ωB97M-V//ωB97X-D3(BJ) predicts that gaseous W(OH)2 (name: dihydroxotungsten) (remark: a ground state's spin is unsure) has a W 6s weight in the hole orbital created by vertical ionization of 65 %, a W 5d weight in the hole orbital created by vertical ionization of 34 % and an rms radius of the orbital vacated by ionization without geometry relaxation of 1.7 Å.